Computed values

* Y9In3N2 in P-3m1, Fe substituting for In (site 2 of 2), 1 in 6: SCAN+rVV10 (remark: doubtful: it includes the strain energy of another functional's geometry) substitutional energy 2.56 eV
* KScO2(11-20) in P63/mmc, #194, 6.4 Å film: LDA ionisation energy 3.84 eV